First-principles data

Compound & Space group & System & Theory & Remark & Result & measured \\
\hline
K$_{2}$SeBr$_{3}$Cl$_{3}$ & R$\bar{3}$m & - & r2SCAN+D3(BJ) & doubtful & mean electron mass 0.43 electron masses & - \\
ordered Sn$_{0.25}$Si$_{0.25}$Ge$_{0.5}$ & P$\bar{4}$m2 & - & GFN1-xTB (tight binding) & - & shear modulus (Hill average) 26.91 GPa; Young's modulus (Hill average) 71.84 GPa; energy of mixing from SiGe and SnGe in the F-43m structure -32.00 meV/atom & - \\
CaSeO4 & I41/a & - & HSEsol & - & calculated widest gap near the Fermi level 5.698 eV; calculated gap between filled and empty levels 5.698 eV & - \\
Zr2CN & P4/mmm & (110) surface, 6.9 Å film & DFT-LDA & doubtful & density of states within about 0.2 eV of the Fermi level 0.287 states/eV per atom & - \\
Cs$_{2}$PdPt$_{2}$Se$_{4}$ & Fmmm & - & PET-OMat-S (machine-learned potential) & - & volume 31.3 Å³ per atom & - \\
InCu$_{3}$O$_{2}$ & R$\bar{3}$m & (0001)-oriented surface, 6.5 Å film & WC & - & surface energy 0.16 J/m² & - \\
L12 HfRh$_{3}$ & - & (111)-oriented surface, 6.8 Å film & RPBE & - & work function 4.60 eV & - \\
HfOTe & P3m1 & - & DFT (PBEsol) & - & volume 19.4 Å³ per atom & - \\
ZrTaC$_{2}$ & R$\bar{3}$m & neutral Ta vacancy defect, 28-atom cell & DFT (r2SCAN) & - & density of states within about 0.4 eV of the Fermi level 0.219 states/eV per atom & - \\
L10 CuNi & P4/mmm & - & DFT (PBEsol) & - & volume 10.8 Å³ per atom & - \\
BiSbSeTe$_{2}$ & C2/m & two-dimensional (2D) nanosheet, 2 layers & HSE06@PBE & - & electron affinity 4.30 eV & - \\
MgCdSSe & P3m1 & (11$\bar{2}$0)-oriented surface, 4.2 Å film & HSE06@PBE & - & calculated smallest direct gap 3.719 eV & - \\
Au$_{5}$Cd$_{8}$ & I$\bar{4}$3m & neutral Cd vacancy defect (11-fold site), 26-atom cell, Cd-rich & PET-OMat-S (machine-learned potential) & - & defect formation energy 0.07 eV & - \\
ZnCd$_{4}$S$_{4}$Se & Cm & - & PET-MAD-S 1.6 (machine-learned potential) & - & transverse speed of sound in a polycrystal 1.929 km/s; elastic Debye temperature 222.0 K & - \\
marcasite FeTe2 & Pnnm & (010) surface, 12.3 Å film & DFT (PBEsol) & doubtful & mean distance to the nearest neighbour 2.472 Å; distance between the film's outermost nuclei 11.17 Å; shortest distance between two atoms 2.391 Å & - \\
InGa$_{2}$AlO$_{6}$ & Cm & - & PBE+D3 & - & calculated widest gap near the Fermi level 2.237 eV; calculated gap between filled and empty levels 2.237 eV & - \\
TiCuAl & P3m1 & (11$\bar{2}$0)-oriented surface, 4.2 Å film & DFT (PBE) & - & work function 4.05 eV & - \\
ordered Sn$_{0.125}$Ge$_{0.875}$ & P3m1 & neutral Sn antisite on the Ge site (site 2 of 7), 32-atom cell, Sn-rich & DFT (PBEsol) & doubtful & defect formation energy 0.19 eV & - \\
InGa$_{5}$P$_{3}$SbAs$_{2}$ & Pm & - & PW91 & - & energy of mixing from InGa5P3As3 and InGa5P3Sb3 in the Pm structure 7.047 meV/atom & - \\
Pd3PtS4 & Fmmm & - & DFT (r2SCAN) & - & shear modulus (Hill average) 24.62 GPa; Young's modulus (Hill average) 69.07 GPa; energy of mixing from PtS and PdS in the P42/mmc structure -1.176 meV/atom; Poisson's ratio (Hill average) 0.403; longitudinal speed of sound in a polycrystal 4.614 km/s; transverse speed of sound in a polycrystal 1.863 km/s & - \\
Ta$_{2}$AgCu$_{3}$ & P3m1 & W on the Ta site (next to 3 Ag, 3 Cu and 6 Ta), 12.5% W & DFT (r2SCAN) & - & lattice constant a 2.769 Å; lattice constant c 13.51 Å; mean distance from the doped site to its 12 nearest neighbours 2.817 Å; change in volume per atom -0.821 % & - \\
ordered Ge$_{1.5}$Si$_{1.5}$N$_{4}$ & R3 & Ga on the Ge site, 1 in 6 & DFT (r2SCAN) & - & calculated widest gap near the Fermi level 3.433 eV; calculated gap between filled and empty levels 0.000 eV & - \\
HfSSe & P3m1 & - & PBE+D3(BJ) & - & volume 22.9 Å³ per atom & - \\
TiW2 & Fmmm & (100) surface, 6.3 Å film & DFT (PBEsol) & - & work function 3.97 eV & - \\
Al$_{4}$HfZrC$_{5}$ & Cm & Sn on the Al site (site 2 of 4), 1 in 12 & RPBE & - & density of states within about 0.4 eV of the Fermi level 0.100 states/eV per atom & - \\
ordered AuBr$_{0.5}$Cl$_{0.5}$ & I4$_{1}$md & - & DFT (r2SCAN) & - & hole mass (harmonic mean over directions) 0.530 m_e; shear modulus (Hill average) 2.20 GPa; Young's modulus (Hill average) 6.31 GPa; highest zone-centre vibration of the computed cell 304.3 cm⁻¹; Poisson's ratio (Hill average) 0.435; longitudinal speed of sound in a polycrystal 1.575 km/s & - \\
NiAs-type chromium monotelluride & - & (11$\bar{2}$0)-oriented surface, 8.2 Å film & DFT (PBEsol) & - & calculated band gap 0.00 eV & bulk CrTe (B8_1 (NiAs type), P63/mmc): band gap = 0 eV (metallic, no gap) \\
CoPdGe$_{2}$ & Pmn2$_{1}$ & (100)-oriented surface, 8.5 Å film & DFT (PBEsol) & - & surface energy 1.68 J/m² & - \\
fcc cobalt & - & (001)-oriented surface, 15.6 Å film & EAM (force field) & - & surface energy 2.47 J/m² & Co (Fm-3m): mean surface energy = 1.95 J/m² (solid at melting point) \\
In$_{2}$GaAlSe$_{6}$ & Cm & two-dimensional (2D) nanosheet, 2 layers & PBE+D3(BJ) & - & cleavage energy 0.30 J/m² & - \\
germanium nitride (Ge$_{3}$N$_{4}$) & P31c & neutral N vacancy defect (site 2 of 4), 28-atom cell & DFT (PBEsol) & doubtful & net spin moment of the cell 0.407 μB; largest spin moment on one atom 0.019 μB & - \\
CsKSe & F-43m & (110) surface, 8.5 Å film & DFT (PBEsol) & - & ionization potential 3.40 eV & - \\